amorphous Al32Mg29Si23Sc16 oxide by a learned potential -> mass density ρ_m 2.916 g/cm3, atomic density 82.063 atoms/nm³, average coordination number of the cations 4.627
amorphous Al0.65Ca0.19Si0.16O0.77N0.47 by r²SCAN+rVV10 (remark: a learned potential made the glass) -> material density 3.01 g/cm3